Computed values

According to r²SCAN, the neutral Vac_Cd defect (site 1 of 4) in Cd4Zn3S4Se3 in R3m, No. 160 (42-atom supercell) has a mean outward displacement of first-shell atoms from the defect site of -0.111 Å and a maximum displacement of a host atom from its unrelaxed position of 0.194 Å.
According to r2SCAN+D4, the (010) CdGa4Bi4S surface in R3m, No. 160 (film thickness 4.4 Å) has an E_vac − E_CBM of 3.60 eV.
According to r²SCAN, In5Sb2PS3 in Pmm2 has a mean atomic volume of 31.4 A^3/atom.
According to HSE06, the Al_Ti defect in TiS2 in I4_1/amd, No. 141 (1 out of 8) (remark: doubtful: it includes the strain energy of another functional's geometry) has a substitutional energy of 2.22 eV.
At the LDA level, the neutral Vac_Y defect in Y2Fe3Al in R-3m, No. 166 (24-atom supercell) (remark: doubtful) shows a net spin magnetisation per cell of 20.11 Bohr magnetons.
At the PET-OMAD-S (machine-learned potential) level, Al substituting for Hg in RbHgSbSe3 in P21/c (1 in 4) shows a substitutional energy of -1.36 eV.
According to HSE06, GdAgSi in P-62m, No. 189 (remark: doubtful: it includes the strain energy of another functional's geometry) has an E_form of -0.59 eV atom⁻¹.
At the HSE12s level, HfSn2S4Se2 in C2/m (remark: doubtful) shows a reciprocal of the direction-averaged inverse hole effective mass of 0.698 m_e.
At the r2SCAN+D3(BJ) level, Zn8Te3Se5 in Cm, No. 8 shows a reciprocal of the direction-averaged inverse hole effective mass of 0.391 m_e and an enthalpy of mixing ΔH_mix from the R-3m end members ZnTe and ZnSe of 10.30 meV atom⁻¹.
At the PBEsol level, the Ge_P defect in hexagonal LaPO4 (1 out of 6) shows a net spin magnetisation per cell of 0.980 Bohr magnetons and a largest local spin magnetic moment μ_spin of 0.106 Bohr magnetons.
According to revPBE0, a vanadium-on-Cd substitution in rock salt CdS (V doping level: 6.25%) has a theoretical HOMO-LUMO energy gap ΔE_HL of 1.579 eV, a net spin magnetisation per cell of 3 Bohr magnetons and a largest local spin magnetic moment μ_spin of 2.715 Bohr magnetons.
At the HSE06 level, the Sb_Si defect (site 2 of 2) in MgBeSi2P4 in I-4, No. 82 (1 out of 10) shows a theoretical maximum bandgap in the neighbourhood of the Fermi energy of 1.354 eV, a theoretical HOMO-LUMO energy gap ΔE_HL of 0.182 eV, a net spin magnetisation per cell of 1 Bohr magnetons and a largest local spin magnetic moment μ_spin of 0.101 Bohr magnetons.
According to r²SCAN, the neutral Vac_Al defect (next to 4 Al, 2 B and 8 Ru) in Ru4Al3B2 in P4/mmm, No. 123 (relative to the pure elements, supercell of 36 atoms) has a defect formation enthalpy ΔH_f of 3.13 eV.
According to MACE-MPA-0 (machine-learned potential), Nb3Ni2 in I4/mmm has a softest optical mode frequency at q = 0 (negative if unstable) of 106.6 cm⁻¹.
At the r²SCAN level, a (100) film of HfZrCoAs (about 10 Å thick (on the ordered crystal's own axes), with P for the outermost As) shows a net magnetic moment μ of 0.08 μB/atom.
At the HSEsol level, a two-dimensional crystal of HfZr2S6 in P-31m, No. 162 (1 layer thick) shows a theoretical VBM–CBM gap of 1.95 eV.